Simulation summary

[DFT (r2SCAN)] ferroelectric LiTaO3 in R3c, Er on Ta's site: number of unpaired electrons outside 4f shells in charge state +2 = 0.0, number of unpaired electrons outside 4f shells in charge state -1 = 1, number of unpaired electrons outside 4f shells in charge state -2 = 0.0